First-principles data

compound; space group; system; functional; result
orthorhombic magnesium tin oxide MgSn₂O₃; Pnma, #62; at 300 K; r2SCAN meta-GGA; "median speed (heat carriers along the worst direction) 1.6 km/s; median lifetime (heat carriers along the worst direction) 16 ps"
monoclinic manganese platinum sulfide MnPtS₄; C2/m, #12; at 300 K; r²SCAN+rVV10; "median speed (heat carriers along the worst direction) 0.73 km/s; median lifetime (heat carriers along the worst direction) 50 ps"
CdI2-type SnSe₂; -; at 600 K; r²SCAN+rVV10; "median speed (heat carriers along the best direction) 2.0 km/s; median lifetime (heat carriers along the best direction) 4.9 ps"
orthorhombic TbB₃O₆; Pbcn, #60; at 300 K; r2SCAN meta-GGA; "median speed (heat carriers along the best direction) 2.8 km/s; median lifetime (heat carriers along the best direction) 4.2 ps"
monoclinic magnesium cobalt manganese oxide MgCo₃MnO₈; C2, #5; at 600 K; r²SCAN+U; "median speed (heat carriers along the best direction) 4.2 km/s; median lifetime (heat carriers along the best direction) 2.9 ps"
WMoS4; P-3m1; at 300 K; r²SCAN+rVV10; "median speed (heat carriers along the worst direction) 1.5 km/s; median lifetime (heat carriers along the worst direction) 140 ps"
TbAsSe; Pnma; at 300 K; r2SCAN meta-GGA; "median speed (heat carriers along the worst direction) 1.6 km/s; median lifetime (heat carriers along the worst direction) 12 ps"
rhombohedral CsCrC₂O₆; R3̄, #148; at 300 K; r²SCAN+U; "median speed (heat carriers along the best direction) 2.3 km/s; median lifetime (heat carriers along the best direction) 3.7 ps"
monoclinic TiYO₃F; C2/m, #12; at 300 K; r2SCAN meta-GGA; "median speed (heat carriers along the best direction) 2.6 km/s; median lifetime (heat carriers along the best direction) 3.8 ps"
trigonal indium vanadium telluride In₂VTe₄; P3̄m1, #164; at 600 K; r²SCAN+rVV10; "median speed (heat carriers along the worst direction) 0.72 km/s; median lifetime (heat carriers along the worst direction) 39 ps"
rhombohedral Al₄CdP₄Se; R3m, #160; at 300 K; r2SCAN meta-GGA; "median speed (heat carriers along the best direction) 2.5 km/s; median lifetime (heat carriers along the best direction) 14 ps"
orthorhombic Be₂RbPH₂; Cmcm, #63; at 600 K; r2SCAN meta-GGA; "median speed (heat carriers along the worst direction) 1.9 km/s; median lifetime (heat carriers along the worst direction) 10 ps"
rhombohedral nickel bromide NiBr₂; R3̄m, #166; at 600 K; r²SCAN+U+rVV10; "median speed (heat carriers along the best direction) 1.8 km/s; median lifetime (heat carriers along the best direction) 4.0 ps"
monoclinic potassium chromium tin sulfide KCrSnS₄; Pm, #6; at 600 K; r2SCAN meta-GGA; "median speed (heat carriers along the worst direction) 1.7 km/s; median lifetime (heat carriers along the worst direction) 7.2 ps"
LiBeBO3; P-1; at 300 K; r2SCAN meta-GGA; "median speed (heat carriers along the best direction) 3.5 km/s; median lifetime (heat carriers along the best direction) 11 ps"
rhombohedral rubidium erbium oxide RbErO₂; R3̄m, #166; at 300 K; r2SCAN meta-GGA; "median speed (heat carriers along the worst direction) 1.6 km/s; median lifetime (heat carriers along the worst direction) 12 ps"